First-principles data

With LDA on r2SCAN+rVV10 geometries, we obtain for a vacuum-separated HfO<sub>2</sub> (101) slab containing 5 cation planes and constructed from the tetragonal structure (space group P42/nmc) (hkl for a 3.6 × 3.6 × 5.2 Å cell, 1 O_ads (peroxo) per 45 Å² cell per side) (remark: not checked against measurements) a specific surface energy (mean of both faces, relative to the crystal and free O2 at 0 K) of 1.28 J/m^2, an E<sub>form</sub> from bulk monoclinic P21/c and free molecular O<sub>2</sub> at 0 K of 472.2 meV per cation, an E(parent bulk) − E(monoclinic P21/c bulk) of 114.6 meV per cation, an adsorption energy per O atom as peroxide, relative to the bare film and O<sub>2</sub> (negative if favorable) of -0.545 eV and an absolute electrostatic potential energy difference between the vacuum regions on either side of the slab of 0.00 eV.

Calculations on a vacuum-separated ZrO<sub>2</sub> (110) slab containing 6 cation planes and constructed from the tetragonal structure (space group P42/nmc) (indices based on a 3.6 × 3.6 × 5.2 Å unit cell, bare surfaces) with HSE06 on r2SCAN+rVV10 geometries (remark: not checked against measurements; it may have no barrier to the lower form; only metastable) yield a specific surface energy (mean of both faces) of 1.78 J/m^2, an energy above the bulk monoclinic (P21/c) polymorph of 586.4 meV per cation and an absolute electrostatic potential energy difference between the vacuum regions on either side of the slab of 0.01 eV.

With PBEsol on r2SCAN+rVV10 geometries, we obtain for a free-standing (-111) film of 5 cation layers cut from monoclinic (P21/c) Hf0.5Zr0.5O2 (Hf and Zr in alternate planes, with 2 × (O replaced by NH) on each face per 44 Å² cell) (remark: not checked against measurements) a specific surface energy (mean of both faces, relative to the crystal and free NH3 and H2O at 0 K) of 1.77 J/m^2, a relative energy (references: monoclinic P21/c bulk, free NH<sub>3</sub> and free H<sub>2</sub>O, 0 K) of 486.0 meV per cation and a ΔE per O → NH substitution vs. the bare slab (NH<sub>3</sub> in, H<sub>2</sub>O out, negative if favorable) of 0.884 eV.